Computed values

Zn5Ca2Ge3 in Ibam, orthorhombic | r2SCAN+rVV10 | Wulff shape elongation: 1.01 | degree of flatness of the equilibrium particle shape: 1.023 | Wulff-averaged surface energy: 1.06 J m⁻² | energy of formation of a 5 nm nanocrystal: -0.246 eV per atom | sphericity (Wulff construction): 0.96
In2AgY in I4/mmm, tetragonal | r2SCAN+rVV10 | Wulff shape elongation: 1 | degree of flatness of the equilibrium particle shape: 1.07 | percentage of total facet area from the dominant form in the equilibrium morphology: 37 % | Wulff-averaged surface energy: 1.191 J m⁻² | energy of formation of a 5 nm nanocrystal: -0.270 eV per atom | sphericity (Wulff construction): 0.97
beta-anhydrous magnesium sulfate | r²SCAN (remark: with most of the surface rearranged) | Wulff shape elongation: 1.17 | degree of flatness of the equilibrium particle shape: 1.28 | percentage of total facet area from the dominant form in the equilibrium morphology: 51 % | Wulff-averaged surface energy: 0.62 J m⁻² | energy of formation of a 5 nm nanocrystal: -2.058 eV per atom | sphericity (Wulff construction): 0.905
baryte (barium sulphate) | r²SCAN | Wulff shape elongation: 1.089 | degree of flatness of the equilibrium particle shape: 1.11 | percentage of total facet area from the dominant form in the equilibrium morphology: 51 % | Wulff-averaged surface energy: 0.43 J m⁻² | energy of formation of a 5 nm nanocrystal: -2.398 eV per atom | sphericity (Wulff construction): 0.87
Cd3BeS4 in I-42m | r2SCAN+rVV10 | Wulff shape elongation: 1 | degree of flatness of the equilibrium particle shape: 1.04 | percentage of total facet area from the dominant form in the equilibrium morphology: 69 % | Wulff-averaged surface energy: 0.617 J m⁻² | energy of formation of a 5 nm nanocrystal: -0.766 eV per atom | sphericity (Wulff construction): 0.90
NbZrB3 in Cmcm, orthorhombic | r²SCAN | Wulff shape elongation: 1.03 | degree of flatness of the equilibrium particle shape: 1.01 | percentage of total facet area from the dominant form in the equilibrium morphology: 35 % | Wulff-averaged surface energy: 3.094 J m⁻² | energy of formation of a 5 nm nanocrystal: -0.689 eV per atom | sphericity (Wulff construction): 0.94
Ga3Co4Ge in R3, rhombohedral | r²SCAN | Wulff shape elongation: 1.069 | degree of flatness of the equilibrium particle shape: 1 | Wulff-averaged surface energy: 1.62 J m⁻² | energy of formation of a 5 nm nanocrystal: 0.037 eV per atom | sphericity (Wulff construction): 0.96
Mn3CrSe6 in R-3 | r²SCAN | Wulff shape elongation: 1 | degree of flatness of the equilibrium particle shape: 1.19 | Wulff-averaged surface energy: 0.44 J m⁻² | energy of formation of a 5 nm nanocrystal: -0.688 eV per atom | sphericity (Wulff construction): 0.901
HfCaSb2 in R-3m, rhombohedral | r2SCAN+rVV10 | Wulff shape elongation: 1.06 | degree of flatness of the equilibrium particle shape: 1 | percentage of total facet area from the dominant form in the equilibrium morphology: 99 % | Wulff-averaged surface energy: 0.68 J m⁻² | energy of formation of a 5 nm nanocrystal: -0.737 eV per atom | sphericity (Wulff construction): 0.81
Co5MnGe2 in I4/mmm, tetragonal | r²SCAN | Wulff shape elongation: 1.012 | degree of flatness of the equilibrium particle shape: 1 | percentage of total facet area from the dominant form in the equilibrium morphology: 52 % | Wulff-averaged surface energy: 1.42 J m⁻² | energy of formation of a 5 nm nanocrystal: 0.112 eV per atom | sphericity (Wulff construction): 0.89
Os4Ca3Si4 in I-43m, cubic | r²SCAN | Wulff shape elongation: 1 | degree of flatness of the equilibrium particle shape: 1 | Wulff-averaged surface energy: 1.70 J m⁻² | energy of formation of a 5 nm nanocrystal: -0.301 eV per atom | sphericity (Wulff construction): 0.98 | area fraction of {100} facets in the Wulff shape: 1 %
Fe2Lu2Ge2C in C2/m, monoclinic | r²SCAN | Wulff shape elongation: 1.13 | degree of flatness of the equilibrium particle shape: 1.21 | percentage of total facet area from the dominant form in the equilibrium morphology: 29 % | Wulff-averaged surface energy: 1.46 J m⁻² | energy of formation of a 5 nm nanocrystal: -0.356 eV per atom | sphericity (Wulff construction): 0.90
IrCo in P-6m2, hexagonal | r²SCAN | Wulff shape elongation: 1 | degree of flatness of the equilibrium particle shape: 1.02 | percentage of total facet area from the dominant form in the equilibrium morphology: 36 % | Wulff-averaged surface energy: 2.47 J m⁻² | energy of formation of a 5 nm nanocrystal: 0.262 eV per atom | sphericity (Wulff construction): 0.95
Al2PtHf6 in P-62m, hexagonal | r²SCAN | Wulff shape elongation: 1 | degree of flatness of the equilibrium particle shape: 1.034 | percentage of total facet area from the dominant form in the equilibrium morphology: 48 % | Wulff-averaged surface energy: 2.02 J m⁻² | energy of formation of a 5 nm nanocrystal: -0.203 eV per atom | sphericity (Wulff construction): 0.96
WInO4 in Cmmm, orthorhombic | r2SCAN+rVV10 (remark: with most of the surface rearranged) | Wulff shape elongation: 1.19 | degree of flatness of the equilibrium particle shape: 1.17 | percentage of total facet area from the dominant form in the equilibrium morphology: 49 % | Wulff-averaged surface energy: 0.974 J m⁻² | energy of formation of a 5 nm nanocrystal: -1.982 eV per atom | sphericity (Wulff construction): 0.90
NiNb3Si3 in C2/m, monoclinic | r²SCAN | Wulff shape elongation: 1.05 | degree of flatness of the equilibrium particle shape: 1.04 | percentage of total facet area from the dominant form in the equilibrium morphology: 16 % | Wulff-averaged surface energy: 2.065 J m⁻² | energy of formation of a 5 nm nanocrystal: -0.453 eV per atom | sphericity (Wulff construction): 0.94